Computed values

GGA-PBEsol gives a vanadium substitutional on Nb in a sheet of NbWS4 (1/6 substitution) a substitution energy of 0.55 eV. PBE+D3 gives an O substitutional on N (site 4 of 4) in trigonal germanium(IV) nitride (space group P31c) (1/16 substitution) (remark: doubtful: it includes the strain energy of another functional's geometry) a substitution energy of -0.92 eV. GGA-PBE gives Au substituting for Ca in CaCdF4 (space group R-3m) (1 in 4) a substitution energy of 9.95 eV. SevenNet-0 (machine-learned potential) gives a B substitutional on Sn in rutile stannic oxide (space group P4_2/mnm) (1/8 substitution) a substitution energy of 1.66 eV. r2SCAN meta-GGA predicts that a Cd substitutional on In in Heusler ScCu2In (1/8 substitution) (remark: doubtful) has a substitution energy of 0.63 eV. PET-OMat-S (machine-learned potential) gives In substituting for Sn in half-Heusler HfNiSn (space group F-43m) (1 in 8) a substitution energy of 0.85 eV. AM05 predicts that a Sn substitutional on Mn in β-manganese(IV) oxide (space group P4_2/mnm) (1/8 substitution) (remark: doubtful: it includes the strain energy of another functional's geometry) has a substitution energy of 0.85 eV. DFT-LDA predicts that a S substitutional on N (next to 2 Al and 4 Ga) in tetragonal Al2GaN3 (space group I4/mmm) (1/15 substitution) (remark: doubtful: it includes the strain energy of another functional's geometry) has a substitution energy of 3.93 eV. SevenNet-l3i5 (machine-learned potential) predicts that a C substitutional on O in tetragonal CsOs2O6 (space group I4_1/amd) (1/24 substitution) has a substitution energy of 3.62 eV. PET-OMat-S (machine-learned potential) gives a W substitutional on Ti in hexagonal titanium diboride (1/8 substitution) a substitution energy of 2.05 eV. GGA-PBE gives Nb substituting for W in WPt2 (space group Immm) (1 in 9) (remark: doubtful: it includes the strain energy of another functional's geometry) a substitution energy of -1.11 eV. r2SCAN meta-GGA gives a Br substitutional on Cl in orthorhombic thallous chloride (space group Cmcm) (1/12 substitution) a substitution energy of 0.22 eV. r2SCAN meta-GGA gives a Sb substitutional on Bi (site 6 of 6) in triclinic ordered Ga0.5Al0.5Bi (space group P1) (1/12 substitution) a substitution energy of -0.48 eV. GGA-PBE predicts that a P substitutional on B in orthorhombic titanium monoboride (space group Pnma) (1/16 substitution) has a substitution energy of -0.60 eV. GGA-PBE gives a Cl substitutional on N in osbornite (titanium mononitride) (1/16 substitution) (remark: doubtful: it includes the strain energy of another functional's geometry) a substitution energy of 3.98 eV. PET-OMat-S+D3(BJ) (machine-learned potential) predicts that a S substitutional on Cl (2-fold site) in triclinic hafnium(IV) chloride (space group P-1) (1/24 substitution) has a substitution energy of 2.67 eV. PET-OMAD-S (machine-learned potential) predicts that Ge substituting for As in ThCr2Si2-type BaRu2As2 (space group I4/mmm) (1 in 10) has a substitution energy of 0.53 eV. GGA-PBEsol predicts that a Bi substitutional on Pb in rhombohedral PbMgSeTe (space group R3m) (1/7 substitution) has a substitution energy of 1.11 eV. r2SCAN meta-GGA predicts that an As substitutional on Si in tetragonal WGeSi (space group I4mm) (1/9 substitution) (remark: doubtful: it includes the strain energy of another functional's geometry) has a substitution energy of 1.03 eV. revPBE predicts that Cl substituting for O (site 2 of 3) in MgSiO3 (space group C2/m) (1 in 18) (remark: doubtful: it includes the strain energy of another functional's geometry) has a substitution energy of 5.52 eV. PET-OMAD-S (machine-learned potential) predicts that a S substitutional on C in trigonal Si2CGe (space group P3m1) (1/9 substitution) has a substitution energy of -0.59 eV. MACE-MPA-0 (machine-learned potential) predicts that Zn substituting for In (site 2 of 3) in In5AlAs4P2 (space group Pmm2) (1 in 10) has a substitution energy of 0.12 eV. PBE+D3(BJ) gives a Br substitutional on Se (site 1 of 2) in trigonal Mo2SSe2Te (space group P3m1) (1/8 substitution) a substitution energy of 0.69 eV. DFT-LDA gives a Bi substitutional on Te (next to 1 Cd and 3 Hg) in trigonal HgCd2STe2 (space group P3m1) (1/8 substitution) (remark: doubtful: it includes the strain energy of another functional's geometry) a substitution energy of 1.12 eV. PBE+D3 gives a F substitutional on O in stishovite (silicon dioxide) (1/16 substitution) (remark: doubtful: it includes the strain energy of another functional's geometry) a substitution energy of 4.40 eV. PET-OMat-S (machine-learned potential) predicts that a Co substitutional on Si (next to 1 Ge and 3 Si) in orthorhombic ordered Ge0.25Si0.75 (space group Cmcm) (1/24 substitution) has a substitution energy of 1.80 eV. DFT-LDA gives a Zn substitutional on Ni (site 2 of 2) in monoclinic CoNi3Si8 (space group C2/m) (1/9 substitution) a substitution energy of 3.22 eV. GGA-PBE predicts that a P substitutional on O (next to 2 Al and 2 Sc) in rhombohedral scandium orthoaluminate (space group R32) (1/24 substitution) has a substitution energy of 9.00 eV. PET-MAD-S 1.6 (machine-learned potential) predicts that an In substitutional on Pb (next to 1 Se and 5 Te) in tetragonal Pb3SnSeTe3 (space group P4/mmm) (1/12 substitution) has a substitution energy of 0.26 eV. r2SCAN meta-GGA predicts that a Sb substitutional on Sn in orthorhombic BaAg2SnS4 (space group I222) (1/4 substitution) has a substitution energy of 1.74 eV. PET-OMAD-S (machine-learned potential) predicts that Zn substituting for Al in CuAlSn2O6 (space group R3) (1 in 4) has a substitution energy of 3.50 eV. GGA-PBEsol predicts that a Mg substitutional on Al in monoclinic strontium aluminum tantalate (space group C2/m) (1/4 substitution) has a substitution energy of 3.38 eV.